Computed values

Calculations on cubic TiFeSr$_2$O$_6$ (No. 225) with r²SCAN yield an average iron spin moment with its induced spin polarisation included of 3.96 μB.